r2SCAN ΔSCF predicts that the v(Al)-Te(As) complex in zinc blende aluminum arsenide (F-43m) (charge -2, atom: Te with 3 Al at 2.63 Å, part of the defect) (remark: such values missed their lab check, which had only other elements; one k-point can split like atoms by about 0.3 eV; less sure, as charge may have moved towards the hole) has a Te 3d core-level binding energy shift relative to substitutional Te on the As site in charge state +1 of -1.57 eV and a final-state contribution to the Te 3d core-level shift relative to Te on the As site in charge state +1 of 0.03 eV.